Calculated properties

| Formula | Space group | Case | Theory | Remark | E_vac − E_VBM [eV] | experiment |
|---|---|---|---|---|---|---|
| tetragonal LaVO4 | I41/amd | (100) surface | r²SCAN | - | 7.24 | - |
| Hg4Te3Se | P-4m2 | (110) surface | r²SCAN+rVV10 | - | 5.32 | - |
| (120) Zn4MgSe5 surface | I-4, No. 82 | - | r²SCAN | - | 6.07 | - |
| Cs2NaInCl6 (cesium sodium indium chloride) | Fm-3m, No. 225 | (111) surface plane | r²SCAN | - | 6.14 | - |
| (110) cubic sodium selenoantimonate surface | I-43m, No. 217 | - | r²SCAN+rVV10 | - | 4.70 | - |
| (01-1) SrZnVP2O8 surface | P-1, No. 2 | - | r²SCAN+U | - | 4.54 | - |
| (10-1) MoTa12O33 surface | C2, No. 5 | - | r²SCAN+rVV10 | - | 5.58 | - |
| MgTeO4 | P2/c | (010) surface | r²SCAN | - | 7.64 | - |
| CaF2 | Fm-3m | (111) surface | r²SCAN | - | 8.50 | CaF2 (Fm-3m): ionisation energy 11.96 eV (printed as work function, counted from valence band top) |
| (31-1) monoclinic hafnium(IV) fluoride surface | - | - | r²SCAN | - | 10.37 | - |
| (001) Ba2OTe surface | P4/nmm, No. 129 | - | r²SCAN+rVV10 | - | 4.08 | - |
| SrGa2Se4 (strontium selenogallate) | Cccm, No. 66 | (011) surface plane | r²SCAN+rVV10 | - | 6.28 | - |
| (0001) SnSiO3 surface | R-3, No. 148 | - | r²SCAN+rVV10 | - | 5.02 | - |
| (100) CsSbS2 surface | P2_1/c, No. 14 | - | r²SCAN | - | 4.87 | - |
| (001) Mg2BN2Br surface | C2/c, No. 15 | - | r²SCAN | - | 6.03 | - |
| (001) Zn3Mn3As4O16 surface | P2_1/c, No. 14 | - | r²SCAN+U | - | 6.17 | - |
| Sr2Zr7O16 | R-3 | (11-23) surface | r²SCAN | - | 6.53 | - |
| Ba3P6O6N8 | P-3 | (10-10) surface | r²SCAN | - | 5.25 | - |
| (0001) Y2GeI2 surface | R-3m, No. 166 | - | r²SCAN+D4 | - | 4.74 | - |
| K2Zn5As4 | Cmcm | (100) surface | r²SCAN+rVV10 | - | 2.95 | - |
| (11-1) InNaSi2O6 surface | C2/c, No. 15 | - | r²SCAN | - | 6.49 | - |
| (10-1) X2-scandium oxyorthosilicate surface | - | - | r²SCAN+rVV10 | - | 7.61 | - |
| (0001) Ho2CF2 surface | P-3m1, No. 164 | - | r²SCAN+rVV10 | 4f levels left out | 4.07 | - |
| (110) ZnCu2SiSe2S2 surface | Pmn2_1, No. 31 | - | r²SCAN | - | 5.03 | - |
| (010) Mn2Ag3Ba4O4Se4 surface | Ibam, No. 72 | - | r²SCAN | - | 4.10 | - |
| tetradymite (Bi2Te2S) | R-3m, No. 166 | (0001) surface plane | r²SCAN+rVV10 | - | 5.49 | - |
| MgZnTeSe | P3m1 | (11-20) surface | r²SCAN | - | 5.71 | - |
| (110) ZnBa2N2 surface | I4/mmm, No. 139 | - | r²SCAN+rVV10 | - | 2.71 | - |
| (01-12) Sn3Sr9O2 surface | P-3m1, No. 164 | - | r²SCAN | - | 1.97 | - |
| Al2BiSb | P-4m2 | (112) surface | r²SCAN+rVV10 | - | 4.78 | - |
| (102) ZnHgMg2Se4 surface | I-42m, No. 121 | - | r²SCAN | - | 6.15 | - |
| alpha-Mg2V2O7 | P21/c | (010) surface | r²SCAN | - | 8.43 | - |